Nb$_{3}$B$_{2}$ in #127, (101) surface, 4.3 Å film; r²SCAN; surface energy σ: 3.40 J m⁻²
TlCdCrCl$_{6}$ in #149, (11-20) surface, 6.5 Å film; r²SCAN+rVV10 (remark: doubtful: it includes the strain energy of another functional's geometry); surface energy σ: 0.30 J m⁻²
orthorhombic NiGe in Pnma, (010) surface, 5.1 Å film; SevenNet-l3i5 (machine-learned potential); surface energy σ: 1.16 J m⁻²
Pb$_{2}$CdS$_{3}$ in #63, (001) surface, 8.7 Å film; PBEsol; surface energy σ: 0.27 J m⁻²